According to HSE06, ScMgAuHg (F$\bar{4}$3m) has a calculated VBM–CBM gap of 0.00 eV.

At the r2SCAN level, CaGeSi (C2/m) shows a 400–700 nm absorption cross section per volume of a sphere in water in the small-particle limit of 7.3 μm²/μm³ and a 700–1350 nm absorption cross section per volume of a sphere in water in the small-particle limit of 1.5 μm²/μm³.

According to r2SCAN+rVV10, LiTlAg$_2$Br$_6$ (R3) has a volume per atom of 26.8 Å³ per atom.

At the r2SCAN+U level, K$_4$Cr$_2$O$_7$ (C2) shows a m$_e$* of 26.00 mₑ.